DFT results

When magnesium-doped monoclinic HfO2, S.G. P21/c, 3.12% cation-site doping, O-site vacancies 1.56% compensating and 3.12% uncompensated (zero stress, one Hf31MgO61 special quasirandom structure (SQS)) is calculated with r2SCAN+rVV10, the crystallographic density is 9.957 g/cm^3 and the effective frequency of the polar lattice vibrations is 350 cm-1.
We ran rev-vdW-DF2 on solid Sm(C4H14NSi2)3(thf)2 (C4H14NSi2 has SMILES C[SiH](C)[N-][SiH](C)C) (P21/c molecular crystal with 4 formula units in the primitive unit cell) and found that its dens. is 1.319 g/cm^3 and its unique-axis lattice constant is 16.266 Å.
We ran r2SCAN+rVV10 on polar orthorhombic (Pca21) Hf0.5Zr0.5O2 with Ho on 18.8% of the cation sites and compensating vacancies on 4.69% of the O sites (stress-free, one quasi-random Hf13Zr13Ho6O61 cell) (remark: the polar phase is strongly distorted; a more distorted form of the stress-free polar phase is lower) and found that its crystallographic density is 8.249 g/cm^3 and its effective frequency of the polar lattice vibrations is 262 cm-1.
When randomly placed S atoms on Si sites in NiSi (space group Pnma) (6.2 per 100 lattice sites, or 12% of the Si sites) is calculated with PBEsol, the volumetric mass density is 6.09 g/cm^3 and the (V − V_perfect)/V_perfect at equal number of lattice sites (uncertainty ≥ 0.5 pp) is 0.6 %.
We ran PBEsol on amorphous-phase Ni36Al54O10 (liquid-quenched) (remark: its elements have begun to separate, so it may depend on the cell's size; a learned potential made the glass) and found that its mass-to-volume ratio m/V is 4.79 g/cm^3.
When polar orthorhombic HfO2 (space group 29) with cation-site La at 12.5% and compensating O vacancies on 3.12% of the O sublattice ((001)-oriented film at +2% biaxial strain, single Hf28La4O62 special quasirandom structure) is calculated with r2SCAN+rVV10 (remark: the polar phase is strongly distorted), the crystallographic density is 9.578 g/cm^3 and the effective frequency of the polar lattice vibrations is 259 cm-1.
When randomly distributed substitutional W on Al sites in Al3Sc (space group Pm-3m, cubic) (4% of Al sites, equivalent to 2.9 per 100 total lattice sites) is calculated with PBEsol, the volumetric mass density is 3.53 g/cm^3 and the (V − V_perfect)/V_perfect at equal number of lattice sites (uncertainty ≥ 0.5 pp) is -0.1 %.
When vacancy-compensated Ga-doped Hf0.75Zr0.25O2 (monoclinic, P21/c) with 12.5% Ga on cation sites and 3.12% vacancies on O sites (zero stress, one Hf21Zr7Ga4O62 special quasirandom structure (SQS)) is calculated with r2SCAN+rVV10, the crystallographic density is 8.576 g/cm^3 and the effective frequency of the polar lattice vibrations is 335 cm-1.
We ran rev-vdW-DF2 on solid Dy(C5Me5)2(C5HMe4) (C5HMe4 has SMILES Cc1c(C)c(C)[cH-]c1C) (P-1 molecular crystal with 4 formula units in the primitive unit cell) and found that its dens. is 1.495 g/cm^3.
We ran r2SCAN+rVV10 on charge-compensated Lu-doped tetragonal HfO2 (P42/nmc) with Lu on 6.25% of cation sites and vacancies on 1.56% of O sites (+2% biaxial strain relative to the polar phase's (001) plane, lowest-energy orientation for this phase, one Hf30Lu2O63 SQS cell) (remark: the tetragonal cell is distorted, and is tetragonal only on average) and found that its crystallographic density is 10.060 g/cm^3 and its effective frequency of the polar lattice vibrations is 254 cm-1.
When randomly distributed substitutional Ag on Ti sites in TiSi2 (space group Fddd, orthorhombic) (9% of Ti sites, equivalent to 2.9 per 100 total lattice sites) is calculated with PBEsol, the volumetric mass density is 4.34 g/cm^3 and the (V − V_perfect)/V_perfect at equal number of lattice sites (uncertainty ≥ 0.5 pp) is 1.0 %.
When Au(PCl3)Cl(cr) (P21/c molecular crystal with 4 formula units in the primitive unit cell) is calculated with rev-vdW-DF2, the dens. is 3.868 g/cm^3, the unique-axis lattice constant is 14.505 Å and the Γ-point frequency of the lowest optical branch is 21 cm-1.